According to r²SCAN on HSE06 geometries, the W-O pair (W_{Hf}–O_{i}) in monoclinic HfO2 (charge +1, spin 1/2, about C1 symmetry, nucleus: O with 3 Hf at 2.03 to 2.17 Å, 2.58 Å from the atom with the most spin) (remark: this charge is never the stable one; in a test radical the isotropic part was over 25% off the all-electron value) has an isotropic part of the ¹⁷O hyperfine tensor of -8.40 MHz and an anisotropic ¹⁷O hyperfine coupling constant b (A∥ = a + 2b) of -5.60 MHz.

According to DD-PBE0 on HSE06 geometries, Ga on Al's site next to interstitial Cu in alpha-Al2O3 (R-3c) (charge 0, spin 1/2, about C3 symmetry, nucleus: O with 3 Al at 1.80 to 1.90 Å and 1 Cu at 2.16 Å, 2.31 Å from the atom with the most spin, mean of 3 alike) (remark: this charge is never the stable one) has an isotropic part of the ¹⁷O hyperfine tensor of -148 MHz, an anisotropic ¹⁷O hyperfine coupling constant b (A∥ = a + 2b) of -17.8 MHz, a ¹⁷O quadrupole coupling constant of -2.10 MHz and a spin-up minus spin-down electron count in the atom's Voronoi cell of 0.112 electrons.

According to r²SCAN on HSE06 geometries, Zr-site Ga (Ga_{Zr}) in monoclinic ZrO2 (charge +1, spin 1, about C1 symmetry, nucleus: O with 3 Zr at 2.03 to 2.18 Å, 2.89 Å from the atom with the most spin) (remark: a lower, rearranged state exists; in a test radical the isotropic part was over 25% off the all-electron value) has an isotropic part of the ¹⁷O hyperfine tensor of -3.13 MHz and an anisotropic ¹⁷O hyperfine coupling constant b (A∥ = a + 2b) of -3.08 MHz.

At the DD-PBE0 on HSE06 geometries level, the O-O pair (O_{N}–O_{N}) in AlN (charge -1, spin 1/2, about C1 symmetry, nucleus: O with 3 Al at 1.80 to 1.91 Å, part of the defect, 1.91 Å from the atom with the most spin) (remark: this charge is never the stable one) shows an isotropic part of the ¹⁷O hyperfine tensor of -9.47 MHz, an anisotropic ¹⁷O hyperfine coupling constant b (A∥ = a + 2b) of -5.25 MHz, a ¹⁷O quadrupole coupling constant of 2.96 MHz and a spin-up minus spin-down electron count in the atom's Voronoi cell of 0.027 electrons.

According to DD-PBE0 on HSE06 geometries, the S-Sn pair (S_{O}–Sn_{Si}) in α-quartz SiO2 (charge +3, spin 1/2, about C1 symmetry, nucleus: O with 2 Si at 1.62 Å, 2.86 Å from the atom with the most spin) has an isotropic part of the ¹⁷O hyperfine tensor of -14.4 MHz, an anisotropic ¹⁷O hyperfine coupling constant b (A∥ = a + 2b) of -2.86 MHz, a ¹⁷O quadrupole coupling constant of -5.44 MHz and a spin-up minus spin-down electron count in the atom's Voronoi cell of 0.020 electrons.

At the PBEsol on HSE06 geometries level, Hf on In's site next to Mg on In's site in bixbyite In2O3 (Ia-3) (charge +1, spin 1/2, on the In site with 6 O at a mean 2.18 Å and the In site with 6 O at a mean 2.19 Å, about C1 symmetry, nucleus: O with 1 Mg at 2.18 Å and 2 In at 2.19 to 2.29 Å, with the most spin) shows an isotropic part of the ¹⁷O hyperfine tensor of -21.8 MHz, an anisotropic ¹⁷O hyperfine coupling constant b (A∥ = a + 2b) of -76.1 MHz, a ¹⁷O quadrupole coupling constant of -8.21 MHz and a spin-up minus spin-down electron count in the atom's Voronoi cell of 0.519 electrons.

At the PBEsol on HSE06 geometries level, the Cu-In pair (Cu_{Zn}–In_{Zn}) in ZnO (charge +1, spin 1/2, about C1 symmetry, nucleus: O with 2 Zn at 1.99 Å, 1 In at 2.03 Å and 1 Cu at 2.14 Å, 2.14 Å from the atom with the most spin) (remark: rough, as it's sensitive to the k-mesh) shows an isotropic part of the ¹⁷O hyperfine tensor of 3.57 MHz and an anisotropic ¹⁷O hyperfine coupling constant b (A∥ = a + 2b) of -2.22 MHz.

According to DD-PBE0 on HSE06 geometries, the Ca-In pair (Ca_{Ga}–In_{Ga}) in β-Ga2O3 (charge 0, spin 1/2, on the Ga site with 6 O at a mean 2.00 Å and the Ga site with 6 O at a mean 2.00 Å, about C1 symmetry, nucleus: O with 3 Ga at 1.86 to 1.95 Å, 2.76 Å from the atom with the most spin) has an isotropic part of the ¹⁷O hyperfine tensor of -8.40 MHz, an anisotropic ¹⁷O hyperfine coupling constant b (A∥ = a + 2b) of -7.08 MHz, a ¹⁷O quadrupole coupling constant of 6.65 MHz and a spin-up minus spin-down electron count in the atom's Voronoi cell of 0.037 electrons.

According to PBEsol on HSE06 geometries, the Al-Ga pair (Al_{Ti}–Ga_{Ti}) in rutile TiO2 (charge -1, spin 1/2, about C1 symmetry, nucleus: O with 1 Al at 1.96 Å, 1 Ga at 2.06 Å and 1 Ti at 2.19 Å, with the most spin) (remark: this charge is never the stable one) has an isotropic part of the ¹⁷O hyperfine tensor of -22.8 MHz, an anisotropic ¹⁷O hyperfine coupling constant b (A∥ = a + 2b) of -81.0 MHz, a ¹⁷O quadrupole coupling constant of -6.60 MHz and a spin-up minus spin-down electron count in the atom's Voronoi cell of 0.558 electrons.

According to PBEsol on HSE06 geometries, the F-vacancy pair (F_{O}–V_{Y}) in C-type Y2O3 (charge -1, spin 1/2, on the Y site with 6 O at a mean 2.28 Å, about C1 symmetry, nucleus: O with 4 Y at 2.26 to 2.32 Å, 2.79 Å from the atom with the most spin) (remark: this charge is never the stable one) has an isotropic part of the ¹⁷O hyperfine tensor of -4.99 MHz, an anisotropic ¹⁷O hyperfine coupling constant b (A∥ = a + 2b) of -12.1 MHz, a ¹⁷O quadrupole coupling constant of -1.65 MHz and a spin-up minus spin-down electron count in the atom's Voronoi cell of 0.079 electrons.

At the PBEsol on HSE06 geometries level, the Na-vacancy pair (Na_{Mg}–V_{Mg}) in MgO (charge +1, spin 2, about C2v symmetry, nucleus: O with 6 Mg at 2.06 to 2.14 Å, 5.83 Å from the atom with the most spin, mean of 2 alike) shows an isotropic part of the ¹⁷O hyperfine tensor of -0.28 MHz, an anisotropic ¹⁷O hyperfine coupling constant b (A∥ = a + 2b) of -1.66 MHz, a ¹⁷O quadrupole coupling constant of -0.62 MHz and a spin-up minus spin-down electron count in the atom's Voronoi cell of 0.043 electrons.

According to DD-PBE0 on HSE06 geometries, the N-Ta pair (N_{O}–Ta_{Hf}) in ZrHfO4 (Pc) (polar orthorhombic phase, Hf and Zr in alternate (001) planes, charge -1, spin 1/2, on the O site with 2 Hf and 2 Zr at a mean 2.19 Å, about C1 symmetry, nucleus: O with 1 Hf at 2.13 Å, 2 Zr at 2.13 to 2.19 Å and 1 Ta at 2.24 Å, 2.24 Å from the atom with the most spin) has an isotropic part of the ¹⁷O hyperfine tensor of -0.06 MHz, an anisotropic ¹⁷O hyperfine coupling constant b (A∥ = a + 2b) of -4.25 MHz, a ¹⁷O quadrupole coupling constant of 0.66 MHz and a spin-up minus spin-down electron count in the atom's Voronoi cell of 0.045 electrons.

According to PBEsol on HSE06 geometries, Ge-site Au (Au_{Ge}) in rutile GeO2 (P42/mnm) (charge -1, spin 1, about D2h symmetry, nucleus: O with 2 Ge at 1.81 Å and 1 Au at 2.07 Å, 2.07 Å from the atom with the most spin, mean of 2 alike) has an isotropic part of the ¹⁷O hyperfine tensor of -77.0 MHz, an anisotropic ¹⁷O hyperfine coupling constant b (A∥ = a + 2b) of -8.69 MHz, a ¹⁷O quadrupole coupling constant of 8.41 MHz and a spin-up minus spin-down electron count in the atom's Voronoi cell of 0.114 electrons.